Calculated properties

When the surface reaction CH₃CHCHC(CH₃)O_ads → CH₃CCHC(CH₃)O_ads + H_ads on RhAl(110), Al/Rh termination is calculated with rev-vdW-DF2, the C-H bond length in the transition state (breaking bond) is 1.73 Å, the ν‡ (magnitude of the imaginary frequency, fixed slab) is 744 cm-1, the q_Bader(ads) at the TS is -0.91 e and the zero-point energy correction to the forward activation energy is -0.16 eV.
We ran PBE0-D3(BJ) on a saddle from the learned potential OrbMol-v2 on the gas-phase reaction MoO2Br2 + HOSiH2OSiH2OH → MoO2(OSiH2OSiH2OH)Br + HBr (path: proton relay through the neighboring OH; second reactant: a molecular model of a pair of neighbouring silanols; surface modeled: silica) (remark: not checked against measurements; DFT didn't confirm this saddle; the direct proton transfer may be lower) and found that its electronic energy change from the separated reactants to the transition structure on the singlet potential energy surface is 23.8 kJ mol⁻¹.
We ran DFT-r2SCAN on an interstitial hydrogen atom in VSi₂ in P6₂22, #180 (alternative low-energy interstitial position, H with 2 V and 2 Si neighbours, 1.62 Å from the nearest Si site of the perfect lattice) and found that its lowest of the three local vibrational mode energies of H (host atoms fixed) is 129 meV, its H LVM energy (middle of 3 modes, fixed host) is 137 meV and its energy of the highest of the three local vibrational modes of H in a frozen host lattice is 186 meV.
We ran LAK on r²SCAN geometries on an O atom (bonded to 1 In, 1 Ga and 1 Zn at 1.86 to 2.02 Å) in InGaZnO₄ in a low-density amorphous state at 4.75 g/cm³ (no defects, quench #7) (remark: such values missed their lab check; a learned potential made the glass) and found that its electric quadrupole coupling constant C_Q of the O-17 nucleus is 4.46 MHz.
We ran rev-vdW-DF2 on Si3H8 adsorbed on Si-terminated C54-TiSi2(111) precovered with 8.8 Br per nm² (1.36 nm² cell) (remark: this method missed its lab check on clean surfaces; the surface itself rearranges; the layer rearranges into a lower form than its reference; it may split as it lands; an adsorbed state may be short-lived; the search may have missed a lower arrangement of the layer; may include a further rebuilding of the surface; the layer is metastable; it binds differently on the clean surface) and found that its weakening of adsorption relative to the clean surface (positive if weaker) is 0.48 eV.
When I in place of one N atom 2.4 Å below the N-terminated ε-TaN(10-11) surface is calculated with RPBE on rescaled rev-vdW-DF2 geometries (remark: the same calculation in rev-vdW-DF2 missed its lab check on pure metals; metastable, as the impurity lies over 1 eV lower away from the site), the substitution energy (I taken from gaseous HI minus ½ H2, N returned to gaseous NH3 minus 3/2 H2) is 9.98 eV and the E_segr from a like site at 4.8 Å depth to this site (negative if exothermic) is -0.43 eV.
We ran DFT-r2SCAN on Cl at the symmetric [12̄10] tilt grain boundary with (101̄3) boundary plane in hcp Ru (one impurity atom per 0.67 nm²) (remark: only its sign was checked against measurements; the host has moments that may be an artifact) and found that its Rice-Wang ΔW_sep per solute, no solute migration to a better surface site after cleavage (< 0 embrittling) is -4.35 eV and its ΔW_sep (solute at its as-cleaved surface site) is -1.05 J/m².
When a C atom (bonded to H and 2 O) of intact adsorbed HCOOH on hydroxylated monoclinic HfO2(-111), with 2.3 terminal OH and 2.3 bridging OH per nm² (coverage 0.76 per nm²) is calculated with PBEsol ΔSCF on r²SCAN+rVV10 geometries (remark: not checked against measurements; at best metastable, as a reacted form is lower; less sure, as electrons probably drifted into a level that the hole pulls down), the C 1s CLS (ref. C bonded to H and 2 O in HCOOH gas) is -1.43 eV.
When interstitial Pd in wurtzite AlN in P63mc is calculated with r²SCAN with HSE06 band edges (remark: a lower state may be missing; less sure for a partly filled d or f shell; a charge may not be stable; the host's gap may be too narrow), the trap level Et − Ev (0/2-) is 5.57 eV and the trap depth Ec − Et (0/2-) is 0.03 eV.
We ran a collision-limit estimate on r²SCAN-D4//PBE0-D3(BJ) on the gas-phase reaction YCp3(thf) → YCp3 + THF (thf: tetrahydrofuran) (remark: not checked against measurements) and found that its maximum possible log10 k∞ at 200 °C, k∞ in s⁻¹ is 11.8 and its maximum possible log10 k∞ at 300 °C, k∞ in s⁻¹ is 12.9.
When an In atom (with a share of the trapped electrons; neighbours O at 2.12, 2.19, 2.27 and 2.44 Å; nearest metal Zn at 3.04 Å; 2.59 Å from the defect) at interstitial H (charge -1; as a hydroxyl; nearest metals Zn at 2.5 Å, Ga at 2.5 Å, In at 2.6 Å, Zn at 2.6 Å and Zn at 2.9 Å) in amorphous In-Ga-Zn oxide (In:Ga:Zn = 1:3:6) is calculated with DFT-r2SCAN (remark: a learned potential made the glass; metals trap two of the electrons, and in HSE06 such forms are almost never as stable as charge +1; includes a lasting rearrangement of the glass), the additional s electron count in the atom's sphere compared with its defect-free value is 0.17.
When Cl_i in a-In-Ga-O (In:Ga = 1:5) (site where it relaxes to chloride at q = -1, with a Cl–In bond of 2.54 Å and a Cl–Ga bond of 2.66 Å, Fermi level at the CBM, referenced to ½Cl₂) is calculated with DFT-r2SCAN (remark: a learned potential made the glass; not checked against measurements; one site in one model), the energy required to form the defect in charge state -1 is -0.76 eV.
When Ni₃Al₄ in Ia3̄d, #230 is calculated with r²SCAN+rVV10//rev-vdW-DF2 (remark: not checked against measurements), the temperature-dependent free energy of formation evaluated at 200 °C in the harmonic approximation is -0.625 eV atom⁻¹, the temperature-dependent free energy of formation evaluated at 300 °C in the harmonic approximation is -0.621 eV atom⁻¹ and the temperature-dependent free energy of formation evaluated at 400 °C in the harmonic approximation is -0.617 eV atom⁻¹.
We ran PBE0-D3(BJ)//ωB97X-D3(BJ) on the gas-phase ion-pair formation e⁻ + InMe2(dmp) → InMe2⁻ + dmp⁺ (rearranged) + e⁻ (dmp: 3-dimethylaminopropyl) (remark: not checked against measurements) and found that its Eth (thermochemical, 0 K) is 6.97 eV.
We ran ωB97M-V//ωB97X-D3(BJ) on the gas-phase dissociation ZnHMe → ZnH + CH3 (remark: not checked against measurements) and found that its bond dissociation energy (BDE) at 0 K is 3.15 eV.
When polar orthorhombic (Pca21) HfO₂ with 25% Zr on the cation sites, the dopants filling adjacent cation planes in turn, normal to the a axis (Hf₂₄Zr₈O₆₄ cell at zero stress, coherent polarization reversal via the tetragonal structure) is calculated with DFT (LDA) (remark: the same calculation in r2SCAN+rVV10 missed its lab check; real films switch at far lower fields), the intrinsic coercive field from the maximum slope of the switching path, forward is 17.0 MV/cm and the intrinsic Ec from the steepest slope of the path (backward) is 17.0 MV/cm.
We ran transition-state theory with Eckart tunneling on ωB97M-V//ωB97X-D3(BJ) on SiH₂Cl₂ + CH₃CH(CH₃)OH → SiH₂ClOCH(CH₃)₂ + HCl (gas-phase protonolysis) (remark: this method missed its lab check on rates) and found that its log10(k∞/cm³ molecule⁻¹ s⁻¹) at 100 °C is -19.3, its log10(k∞/cm³ molecule⁻¹ s⁻¹) at 200 °C is -18.5, its log10(k∞/cm³ molecule⁻¹ s⁻¹) at 300 °C is -17.9 and its log10(k∞/cm³ molecule⁻¹ s⁻¹) at 400 °C is -17.5.
When Mo(CO)6 adsorbed on a full inhibitor layer of CF3COOH (bound by CF3COOH + NH2* → C2O2F3* + NH3; 3.4 per nm²), less one molecule per cell, on a-Si₃N₄ with an areal density of 4.3 per nm² for NH₂ and 4.3 per nm² for NH (1.16 nm² supercell) is calculated with r²SCAN+rVV10 (remark: not checked against measurements; one patch of a glass that a learned potential made; the slab has a lower form), the energy change on adsorption of the intact molecule (negative if bound) is -0.69 eV.
When the first-order saddle point on the gas-phase potential energy surface for Si(CH₃)₃(OCH₃) + B(OH)(OSiH₃)₂ → Si(CH₃)₃(OB(OSiH₃)₂) + CH₃OH (singlet path; second reactant: a molecular model of boron's hydroxyl; surface modeled: silica) is calculated with ωB97X-D3(BJ), the length of the Si-O bond being cleaved is 1.88 Å, the Mayer bond order (MBO) of the Si–O bond being broken is 0.69, the length of the H-O bond being cleaved is 1.45 Å, the Mayer bond order (MBO) of the H–O bond being broken is 0.17, the r(Si–O) for the bond being formed is 2.08 Å and the MBO of the forming Si–O bond is 0.48.
When an O atom (bonded to 2 Ga and 2 Zn; 3.21 Å from the defect) at an O vacancy (charge 0; the missing O was bonded to 1 In, 1 Ga and 2 Zn; nearest metals Ga at 1.4 Å, Zn at 1.4 Å, In at 2.5 Å, Zn at 2.7 Å and Zn at 3.4 Å) in amorphous 1:3:2 indium-gallium-zinc oxide is calculated with DFT-r2SCAN (remark: such values missed their lab check; a learned potential made the glass), the electric quadrupole coupling constant C_Q of the O-17 nucleus is -2.63 MHz and the electric field gradient asymmetry parameter is 0.17.
When an O atom (bonded to 4 In at 2.08 to 2.47 Å) in amorphous 2:1:1 indium-gallium-zinc oxide (no defects, quench #1) is calculated with r²SCAN with semicore states (remark: such values missed their lab check; a learned potential made the glass), the electric quadrupole coupling constant C_Q of the O-17 nucleus is 2.88 MHz.
When TiCl₄ on fluorinated bixbyite In₂O₃(111) (10.1 F/nm²) (intact molecule, surface coverage 0.56 nm^-2) is calculated with HSE06-D3//r²SCAN+rVV10 (remark: not checked against measurements; distant slab atoms move, so it may depend on the cell's size; one of several forms of this termination; at best metastable, as a reacted form is lower in r2SCAN+rVV10; a bond of the surface opens), the Ead (negative values indicate attraction to the surface) is -1.95 eV.
When the reaction Mo(NtBu)2(NMe2)2 → Mo(NtBu)2(NMe2)* + NMe2* (Mo(NtBu)2(NMe2)2 = bis(tert-butylimido)bis(dimethylamido)molybdenum) at a full inhibitor layer of aniline (bound by aniline → C6H6N* + ½ H2; 4.5 per nm²), less one molecule per cell, on bare TiN(100) (1.78 nm² cell) is calculated with optB88-vdW//r²SCAN+rVV10 (remark: not checked against measurements; a higher saddle may lie on the way; from a constrained structure, not a true saddle; the inhibitors move aside, over an unknown barrier), the TS energy relative to separated reactants is 2.16 eV, the reaction barrier from the adsorbed state is 3.18 eV and the ETS(inhibited) − ETS(uninhibited), each at its best site is 4.78 eV.
We ran r²SCAN+rVV10 on a freestanding (101̄0)-oriented film of wurtzite ZnO (P63mc, 6 cation layers thick) (pristine surfaces, ε_biaxial = +2%) (remark: the same calculation in HSE06 missed its lab check; the k-mesh can miss a band edge) and found that its IE from the bulk valence band edge (two-face mean) is 6.13 eV.